First-principles data

HSE12s run on F₆GaV (space group R3̄), +0.75% biaxial strain in the (0001) plane finished: maximum spin magnetic moment on a single atom = 1.678 Bohr magnetons, E(ε) − E(0) = 0.166 meV atom⁻¹, ⟨σ∥⟩ (tension positive) = 0.285 GPa
PBEsol+U run on BaCrO₆SrTa (space group F4̄3m) (remark: not the ground state) finished: maximum spin magnetic moment on a single atom = 2.700 Bohr magnetons
hybrid DFT (HSE06) run on Gd₂Si₂O₇ (gadolinium pyrosilicate) (space group C2/m), at 20 GPa finished: maximum spin magnetic moment on a single atom = 6.906 Bohr magnetons
v2-sregTM run on I₆VZr (space group P3̄1m) (remark: not the ground state) finished: maximum spin magnetic moment on a single atom = 2.427 Bohr magnetons